Nitrogen-site germanium in GaN (gallium nitride) (charge +1, spin 1, about C3v symmetry, nucleus: Ga with 4 N at 1.94 to 1.96 Å, 3.75 Å from the atom with the most spin, mean of 3 alike) was studied in DD-PBE0 on HSE06 geometries (remark: the isotropic part lacks core polarization), where its isotropic ⁶⁹Ga hyperfine coupling a equals -8.31 MHz and its axial ⁶⁹Ga hyperfine coupling b (A∥ = a + 2b) equals 0.25 MHz.
Within HSE06, gallium-site sodium in β-gallium oxide (C2/m) (charge -1, spin 1/2, on the Ga site with 6 O at a mean 2.00 Å, about C1 symmetry, nucleus: Ga with 4 O at 1.81 to 1.90 Å, 1.9 Å from the atom with the most spin) (remark: the isotropic part lacks core polarization) is found to have an isotropic ⁶⁹Ga hyperfine coupling a of -80.3 MHz and an axial ⁶⁹Ga hyperfine coupling b (A∥ = a + 2b) of -1.87 MHz.
Within PBEsol on HSE06 geometries, oxygen-site nitrogen in InGaZnO4 (IGZO) (P2/m) (Ga and Zn ordered in rows, charge 0, spin 1/2, on the O site with 2 Ga and 2 Zn at a mean 2.03 Å, about Cs symmetry, nucleus: Ga with 4 O at 1.87 to 2.20 Å and 1 N at 1.92 Å, 1.92 Å from the atom with the most spin, mean of 2 alike) (remark: the isotropic part lacks core polarization) is found to have an isotropic ⁶⁹Ga hyperfine coupling a of -112 MHz and an axial ⁶⁹Ga hyperfine coupling b (A∥ = a + 2b) of 1.33 MHz.